Calculated properties

At the WC level, a (100)-oriented NiCo2Si6 surface (space group I4/mmm) (slab thickness = 3.8 Å) shows a WF of 4.66 eV.